Simulation summary

HSE06 run on Cu4ZnCdAl2Te8 (Amm2) (remark: doubtful: it includes the strain energy of another functional's geometry) finished: mixing energy relative to Cu2ZnAlTe4 and Cu2CdAlTe4 in the I-42m structure = 1.950 meV/atom